DFT results

With PBE0@PBE, we obtain for MgO5Sn2 (Cmcm, no. 63) (uniaxial [010] strain of +2%) a calculated VBM–CBM gap of 4.15 eV.
Calculations on a sheet of NaNbCl6 (+1.5% biaxial strain in its plane) with PET-OMat-S (machine-learned potential) yield an E_strained − E_unstrained of 0.439 meV/atom and an average in-plane stress (tensile positive) of 0.153 N/m.